formula & symmetry & system & functional & remark & result & experiment \\
\hline
Ga6AlN7 & I-4m2 & C substituting for N (site 2 of 4), 14.3% C & HSE06 hybrid DFT & doubtful: the run may have ended in a false, metastable or unconverged electronic or spin state & calculated widest gap in the density of states around E$_F$ 1.709 eV; total magnetization of the cell 0.000 Bohr magnetons; largest local magnetic moment (spin contribution) 0.000 Bohr magnetons & - \\
zircon-type ZrSiO$_4$ & - & substitutional Ga on the Si site, 1 of 6 replaced & r2SCAN meta-GGA & - & calculated widest gap in the density of states around E$_F$ 5.032 eV; calculated occupied-unoccupied gap 0.000 eV & undoped ZrSiO4 (body-centred tetragonal, I41/amd): band gap = 6.5 eV (approximate experimental value) \\
InGa2AlP4 & Pmm2 & neutral P-on-In antisite, 32-atom cell & vdW-DF3-opt2 & - & calculated widest gap in the density of states around E$_F$ 0.258 eV & - \\
NaGeP & P6$_3$mc & neutral Ge-on-P antisite defect, 24-atom simulation cell & r2SCAN meta-GGA & - & calculated widest gap in the density of states around E$_F$ 0.626 eV; calculated occupied-unoccupied gap 0.000 eV & - \\
CaGe$_2$O$_5$ & P$\bar{1}$ & substitutional Mg on the Ca site, 1 of 4 replaced & HSE06 hybrid DFT & - & calculated widest gap in the density of states around E$_F$ 4.578 eV; calculated occupied-unoccupied gap 4.578 eV & - \\
LiHZnCO$_4$ & Pmn2$_1$ & substitutional S on the O site (site 3 of 4), 1 of 16 replaced & DFT-LDA & - & calculated widest gap in the density of states around E$_F$ 3.400 eV; calculated occupied-unoccupied gap 3.400 eV & - \\
α-UNa$_2$O$_4$ & - & substitutional Sr on the Na site, 1 of 8 replaced & HSE06 hybrid DFT & - & calculated widest gap in the density of states around E$_F$ 2.457 eV; calculated occupied-unoccupied gap 0.000 eV; total magnetization of the cell 1 Bohr magnetons; largest local magnetic moment (spin contribution) 0.542 Bohr magnetons & - \\
AlZnNO & Pmc2$_1$ & substitutional Cl on the O site, 1 of 8 replaced & r2SCAN meta-GGA & - & calculated widest gap in the density of states around E$_F$ 2.320 eV; calculated occupied-unoccupied gap 0.000 eV & - \\
BiNa$_2$SbTe$_4$ & P2/m & substitutional Ti on the Sb site, 1 of 4 replaced & GGA-PBEsol & doubtful & calculated widest gap in the density of states around E$_F$ 0.702 eV & - \\
arsenopyrite-type IrN$_2$ & - & - & DD-r2SCANH & - & calculated widest gap in the density of states around E$_F$ 0.829 eV; calculated occupied-unoccupied gap 0.829 eV & - \\
Al$_4$CO$_4$ & Cmc2$_1$ & - & HISS & - & calculated widest gap in the density of states around E$_F$ 5.864 eV; calculated occupied-unoccupied gap 5.864 eV & - \\
Al$_2$CaO$_4$ & P2$_1$/m & substitutional Ag on the Al site (site 2 of 2), 1 of 8 replaced & HSE06 hybrid DFT & - & calculated widest gap in the density of states around E$_F$ 3.207 eV; calculated occupied-unoccupied gap 2.338 eV & - \\